Computed values

Q: What does PET-MAD-S 1.6 (machine-learned potential) give for CsLiHgSe₂ (I-4m2)?
A: The heat of formation is -1.05 eV atom⁻¹.